First-principles data

According to r²SCAN, Ag2O4SiZn in I-4, No. 82 has a largest longitudinal piezoelectric stress constant of 0.38 C/m², a hydrostatic d coefficient magnitude of 0.0 pC/N, a maximum longitudinal piezoelectric voltage coefficient of 160 mV m/N, a largest electromechanical coupling k_t² of 1.1 %, a maximum squared thickness-shear coupling factor of 17.2 % and a highest e31,f under substrate clamping of 0.75 C/m².